First-principles data

Compound, Symmetry, Method, Remark, Result
Na4BiIn3S8, R-3m, r2SCAN meta-GGA, -, ω_max 312 1/cm; maximum longitudinal phonon frequency at the Gamma point 312 1/cm; mean phonon frequency 170 1/cm; first-moment Debye temperature 325 K; largest gap in the phonon spectrum 0 1/cm; phonon zero-point energy EZP 31.5 meV per atom
Sr2P2Se6, "P21/c, no. 14", r2SCAN+rVV10, -, ω_max 485 1/cm; mean phonon frequency 178 1/cm; first-moment Debye temperature 342 K; largest gap in the phonon spectrum 141 1/cm; phonon zero-point energy EZP 33.1 meV per atom; cv at 298 K 0.322 J g⁻¹ K⁻¹
MnInVF6, C2, r2SCAN+U, -, ω_max 561 1/cm; maximum longitudinal phonon frequency at the Gamma point 561 1/cm; mean phonon frequency 238 1/cm; first-moment Debye temperature 457 K; largest gap in the phonon spectrum 35 1/cm; phonon zero-point energy EZP 44.3 meV per atom
Ca3SF3, "R-3, no. 148", r2SCAN meta-GGA, -, ω_max 414 1/cm; maximum longitudinal phonon frequency at the Gamma point 409 1/cm; mean phonon frequency 223 1/cm; first-moment Debye temperature 427 K; largest gap in the phonon spectrum 0 1/cm; phonon zero-point energy EZP 41.4 meV per atom
ZnNiTiO4, Imma, r2SCAN+U, -, ω_max 727 1/cm; maximum longitudinal phonon frequency at the Gamma point 727 1/cm; mean phonon frequency 358 1/cm; first-moment Debye temperature 687 K; largest gap in the phonon spectrum 10 1/cm; phonon zero-point energy EZP 66.6 meV per atom
MnTi2O5, Cmcm, r2SCAN+U, -, ω_max 831 1/cm; maximum longitudinal phonon frequency at the Gamma point 831 1/cm; mean phonon frequency 370 1/cm; first-moment Debye temperature 709 K; largest gap in the phonon spectrum 0 1/cm; phonon zero-point energy EZP 68.7 meV per atom
YInBr6, "C2, no. 5", r2SCAN+rVV10, -, ω_max 237 1/cm; maximum longitudinal phonon frequency at the Gamma point 237 1/cm; mean phonon frequency 112 1/cm; first-moment Debye temperature 215 K; largest gap in the phonon spectrum 14 1/cm; phonon zero-point energy EZP 20.9 meV per atom
half-Heusler HfNiSi, -, r2SCAN meta-GGA, -, ω_max 350 1/cm; maximum longitudinal phonon frequency at the Gamma point 319 1/cm; mean phonon frequency 226 1/cm; first-moment Debye temperature 434 K; largest gap in the phonon spectrum 64 1/cm; phonon zero-point energy EZP 42.1 meV per atom
Zn4MnSe5, "Cm, no. 8", r2SCAN meta-GGA, -, ω_max 250 1/cm; maximum longitudinal phonon frequency at the Gamma point 249 1/cm; mean phonon frequency 153 1/cm; first-moment Debye temperature 293 K; largest gap in the phonon spectrum 0 1/cm; phonon zero-point energy EZP 28.4 meV per atom
Ba2(NO3)(OH)3, "P-62m, no. 189", r2SCAN meta-GGA, -, ω_max 3776 1/cm; mean phonon frequency 672 1/cm; first-moment Debye temperature 1288 K; largest gap in the phonon spectrum 2329 1/cm; phonon zero-point energy EZP 124.9 meV per atom; cv at 298 K 0.524 J g⁻¹ K⁻¹
VO2(B), C2/m, r2SCAN+U, "has imaginary modes; may be too low, without LO-TO splitting", ω_max 913 1/cm
MgIr3Si7, "R-3c, no. 167", r2SCAN meta-GGA, -, ω_max 460 1/cm; mean phonon frequency 252 1/cm; first-moment Debye temperature 483 K; largest gap in the phonon spectrum 52 1/cm; phonon zero-point energy EZP 46.9 meV per atom; cv at 298 K 0.300 J g⁻¹ K⁻¹
SrZn2WN4, I-42m, r2SCAN meta-GGA, -, ω_max 906 1/cm; mean phonon frequency 337 1/cm; first-moment Debye temperature 646 K; largest gap in the phonon spectrum 152 1/cm; phonon zero-point energy EZP 62.7 meV per atom; cv at 298 K 0.340 J g⁻¹ K⁻¹
marcasite-type RuSb2, Pnnm, r2SCAN meta-GGA, "may be too low, without LO-TO splitting", ω_max 257 1/cm
ThRhGa, "P-62m, no. 189", r2SCAN meta-GGA, -, ω_max 210 1/cm; mean phonon frequency 115 1/cm; first-moment Debye temperature 221 K; largest gap in the phonon spectrum 20 1/cm; phonon zero-point energy EZP 21.4 meV per atom; cv at 298 K 0.180 J g⁻¹ K⁻¹
Li4Al3Ge3O12I sodalite, -, r2SCAN meta-GGA, -, ω_max 920 1/cm; mean phonon frequency 425 1/cm; first-moment Debye temperature 815 K; largest gap in the phonon spectrum 74 1/cm; phonon zero-point energy EZP 79.0 meV per atom; cv at 298 K 0.622 J g⁻¹ K⁻¹